First-principles data

1. MgCdSi2P4 [I-4]: DFT (r2SCAN) longitudinal speed of sound in a polycrystal 6.601 km/s, transverse speed of sound in a polycrystal 3.608 km/s, elastic Debye temperature 434.2 K
2. barium scandium hafnium oxide Ba2ScHfO6 [Fm-3m]: SevenNet-l3i5 (machine-learned potential) longitudinal speed of sound in a polycrystal 5.880 km/s, transverse speed of sound in a polycrystal 3.216 km/s, elastic Debye temperature 433.6 K